crystal  symmetry  theory  result  expt.
AuGeSc2Te5  P2/m  r²SCAN  ε∞ 13.81  -
Cs2PoSSe  C2/m  r²SCAN  ε∞ 5.99; wavenumber of the lowest optical phonon at the Γ point 20 cm⁻¹; maximum phonon frequency ω_max at Γ (with NAC) 229 cm⁻¹; average frequency ω_avg of the polar lattice vibrations 23 cm⁻¹  -
YSeF  Pmmn  r²SCAN  ε∞ 4.22  -
F6Mg2NaRb  Pmc21  r²SCAN  ε∞ 2.01; wavenumber of the softest optical phonon 65 cm⁻¹; maximum phonon frequency ω_max at Γ (with NAC) 601 cm⁻¹; frequency of Na vibrating in phase with its periodic images 122 cm⁻¹  -
InLa3S6  Pnn2  r²SCAN  ε∞ 6.98; wavenumber of the lowest optical phonon at the Γ point 30 cm⁻¹; maximum phonon frequency ω_max at Γ (with NAC) 371 cm⁻¹; average frequency ω_avg of the polar lattice vibrations 91 cm⁻¹  -
BiScO3  R3c  r²SCAN  ε∞ 5.44; wavenumber of the lowest optical phonon at the Γ point 76 cm⁻¹; maximum phonon frequency ω_max at Γ (with NAC) 668 cm⁻¹  -
Ca2FP  Pmmn  r²SCAN  ε∞ 5.45; wavenumber of the lowest optical phonon at the Γ point 98 cm⁻¹; maximum phonon frequency ω_max at Γ (with NAC) 391 cm⁻¹; lowest polar phonon frequency 99 cm⁻¹; Δn(0) 0.44  -
Bi2GeTe4  R-3m  r²SCAN  ε∞ 29.46  -
ClIO4Ta2  Amm2  r²SCAN  ε∞ 5.28; wavenumber of the lowest optical phonon at the Γ point 41 cm⁻¹; maximum phonon frequency ω_max at Γ (with NAC) 838 cm⁻¹; total hyperbolic bandwidth 556 cm⁻¹  -
C4O8Rb2  C2/m  HSE  ε∞ 1.94; wavenumber of the lowest optical phonon at the Γ point -45 cm⁻¹; maximum phonon frequency ω_max at Γ (with NAC) 2444 cm⁻¹  -
F3NaRa  Pm-3m  r²SCAN  ε∞ 2.43  -
AsHgPTh  P3m1  HSE  ε∞ 14.05; wavenumber of the lowest optical phonon at the Γ point 37 cm⁻¹; maximum phonon frequency ω_max at Γ (with NAC) 338 cm⁻¹  -
K2O5Ti2  C2/m  HSE  ε∞ 3.13; wavenumber of the lowest optical phonon at the Γ point 5 cm⁻¹; maximum phonon frequency ω_max at Γ (with NAC) 962 cm⁻¹  -
S4ScTa  P2  r²SCAN  ε∞ 8.82  -
O7PVZr  R-3  r²SCAN  ε∞ 3.42; wavenumber of the softest optical phonon 29 cm⁻¹; maximum phonon frequency ω_max at Γ (with NAC) 1228 cm⁻¹; max. principal BEC of Zr 7.57 e; refractive index for light polarised along the slowest principal axis 1.85  -
F6HfZn  Fm-3m  r²SCAN  ε∞ 2.07; wavenumber of the lowest optical phonon at the Γ point -34 cm⁻¹; maximum phonon frequency ω_max at Γ (with NAC) 676 cm⁻¹  -
Ruddlesden-Popper HfO4Sr2  -  HSE  ε∞ 3.62; wavenumber of the lowest optical phonon at the Γ point 45 cm⁻¹; maximum phonon frequency ω_max at Γ (with NAC) 735 cm⁻¹  -
Nd14O39S12Ti15  C2  r²SCAN  ε∞ 5.98; wavenumber of the softest optical phonon 33 cm⁻¹; maximum phonon frequency ω_max at Γ (with NAC) 1026 cm⁻¹; max. principal BEC of Ti 9.24 e; refractive index for light polarised along the slowest principal axis 2.46  -
La2MgO4  Cmce  LDA  ε∞ 4.87; wavenumber of the lowest optical phonon at the Γ point 68 cm⁻¹; maximum phonon frequency ω_max at Γ (with NAC) 733 cm⁻¹; Δn(0) 2.58; lowest polar phonon frequency 99 cm⁻¹  -
N6Sr  Fddd  r²SCAN  ε∞ 2.84; wavenumber of the softest optical phonon 56 cm⁻¹; maximum phonon frequency ω_max at Γ (with NAC) 2247 cm⁻¹; inverse effective dielectric constant (1/ε∞ − 1/ε_0) 0.189  -
zinc-blende FLi  -  r²SCAN  ε∞ 1.84  FLi (Fm-3m): electronic permittivity 1.92 (square of refractive index)
scheelite-type GeO4Zr  -  r²SCAN  ε∞ 4.53; wavenumber of the lowest optical phonon at the Γ point 169 cm⁻¹; maximum phonon frequency ω_max at Γ (with NAC) 832 cm⁻¹; average frequency ω_avg of the polar lattice vibrations 260 cm⁻¹  -
BLiO4Si  I-4  r²SCAN  ε∞ 2.62  -
B2K2O6Sn  R-3m  r²SCAN  ε∞ 2.84  -